{"formula": "Mo monomer on W(100)", "xc": "DFT (PBEsol)", "remark": "the same calculation in r2SCAN+rVV10 missed its lab check on metal adatoms", "energy of adsorption from the free atom (negative for stable adsorption) [eV]": -7.186}
{"formula": "single Mo adatom on Cu(100) with 0.25 ML In substituted into the top layer", "xc": "DFT (PBEsol)", "remark": "the same calculation in r2SCAN+rVV10 missed its lab check on metal adatoms; the adatom is metastable, as it's lower once it enters or rearranges the surface; the adatom is partly embedded, or the surface buckles under it; functionals disagree on its spin; the added element's arrangement is assumed", "energy of adsorption from the free atom (negative for stable adsorption) [eV]": -3.034}
{"formula": "single Co adatom on Mo(110) with 0.25 ML Si substituted into the top layer", "xc": "r2SCAN+rVV10", "remark": "this method missed its lab check on metal adatoms; functionals disagree on its spin; the added element's arrangement is assumed", "energy of adsorption from the free atom (negative for stable adsorption) [eV]": -4.111}
{"formula": "a single Si adatom on bare AlN(10-10)", "xc": "HSE06+D3(BJ)//r2SCAN+rVV10", "remark": "not checked against measurements", "energy of adsorption from the free atom (negative for stable adsorption) [eV]": -3.499}
{"formula": "single W atom adsorbed on the Ru(0001) surface at a biaxial tensile strain of 3%", "xc": "RPBE", "remark": "the same calculation in r2SCAN+rVV10 missed its lab check on metal adatoms", "energy of adsorption from the free atom (negative for stable adsorption) [eV]": -6.532}
{"formula": "Mo monomer on Co(0001)", "xc": "r2SCAN+rVV10", "remark": "this method missed its lab check on metal adatoms; functionals disagree on its spin", "energy of adsorption from the free atom (negative for stable adsorption) [eV]": -3.387}
{"formula": "lone Ta adatom on TiN(111) with a complete NH adlayer where the next N atoms would sit", "xc": "RPBE", "remark": "the same calculation in r2SCAN+rVV10 missed its lab check on metal adatoms; the adatom is metastable, as it's lower once it enters or rearranges the surface; it has partly or wholly broken a bond of the surface; an idealized termination", "energy of adsorption from the free atom (negative for stable adsorption) [eV]": -6.937}
{"formula": "single Rh adatom on Rh(111) with 25% of the surface-layer atoms replaced by Ge", "xc": "RPBE", "remark": "the same calculation in r2SCAN+rVV10 missed its lab check on metal adatoms; the added element's arrangement is assumed", "energy of adsorption from the free atom (negative for stable adsorption) [eV]": -3.856}
{"formula": "a single Ir adatom on Ta(110) under 3% of biaxial compression", "xc": "RPBE", "remark": "the same calculation in r2SCAN+rVV10 missed its lab check on metal adatoms", "energy of adsorption from the free atom (negative for stable adsorption) [eV]": -7.601}
{"formula": "a single Mo adatom on Pt(100)", "xc": "RPBE", "remark": "the same calculation in r2SCAN+rVV10 missed its lab check on metal adatoms; the adatom is metastable, as it's lower once it enters or rearranges the surface", "energy of adsorption from the free atom (negative for stable adsorption) [eV]": -5.386}
{"formula": "lone Rh adatom on Cl/Si(111) with every first-layer Si atom bearing one Cl", "xc": "r2SCAN+rVV10", "remark": "this method missed its lab check on metal adatoms; the adatom is metastable, as it's lower once it enters or rearranges the surface; it lies within the top layers, so is no ordinary adatom; may depend on the cell and k-mesh", "energy of adsorption from the free atom (negative for stable adsorption) [eV]": -4.731}
{"formula": "single Ir adatom on Ir(111) with 25% of the surface-layer atoms replaced by Pt", "xc": "DFT (PBEsol)", "remark": "the same calculation in r2SCAN+rVV10 missed its lab check on metal adatoms; the added element's arrangement is assumed", "energy of adsorption from the free atom (negative for stable adsorption) [eV]": -6.259}